First-principles data

r2SCAN+rVV10 run on Pm-3m ScPd3(110) on P-4m2 AlInP2(100) [zincblende (110)], fit 4 finished: shortest distance across = 2.31 Å, interface dipole = -0.479 eV
r2SCAN+rVV10 run on Hf3Ge2 (110) on a cesium bromide (110) substrate finished: shortest distance across = 2.75 Å, interface dipole = 2.73 eV
r2SCAN+rVV10 run on Mo2GaC (0001) on a thorium(IV) nitride (0001) substrate finished: shortest distance across = 2.09 Å, interface dipole = 1.86 eV
r2SCAN+rVV10 run on silver (100) on a barium stannate (100) substrate finished: shortest distance across = 2.42 Å, interface dipole = -0.0146 eV
r2SCAN+rVV10 run on iron (110) on a boron phosphide (110) substrate, coincidence cell 2 finished: shortest distance across = 2.01 Å, interface dipole = -0.114 eV
r2SCAN+rVV10 run on triiron silicide (100) on a silver copper sulfide (010) substrate finished: shortest distance across = 2.29 Å, interface dipole = -0.845 eV
r2SCAN+rVV10 run on Im-3m Ta(100) on Fm-3m MnS(100) finished: shortest distance across = 2.53 Å, interface dipole = 0.283 eV
r2SCAN+rVV10 run on Ru5Si3 (010) on a rubidium fluoride (100) substrate finished: shortest distance across = 1.85 Å, interface dipole = 2.78 eV
r2SCAN+rVV10 run on cobalt monosilicide (110) on a lead sulfide (100) substrate, coincidence cell 2 finished: shortest distance across = 2.27 Å, interface dipole = 0.939 eV
r2SCAN+rVV10 run on Fm-3m NbN(100) on Fm-3m LiI(100) finished: shortest distance across = 2.00 Å, interface dipole = -0.131 eV
r2SCAN+rVV10 run on silver (111) on a niobium pentoxide (100) substrate finished: shortest distance across = 2.38 Å, interface dipole = -0.253 eV
r2SCAN+rVV10 run on ruthenium aluminide (100) on an indium nitride (11-20) substrate finished: shortest distance across = 1.92 Å, interface dipole = 0.231 eV
r2SCAN+rVV10 run on Ca4As2O (001) on a trigonal silica (10-11) substrate, coincidence cell 2 finished: shortest distance across = 2.21 Å
r2SCAN+rVV10 run on β-W (110) on a Sr3GeO (100) substrate finished: shortest distance across = 2.13 Å, interface dipole = 3.07 eV
r2SCAN+rVV10 run on NiMnSb (100) on an indium nitride (11-20) substrate, coincidence cell 3 finished: shortest distance across = 1.86 Å, interface dipole = -0.763 eV
r2SCAN+rVV10 run on palladium (100) on a hexagonal silicon nitride (10-10) substrate finished: shortest distance across = 2.04 Å, interface dipole = -1.31 eV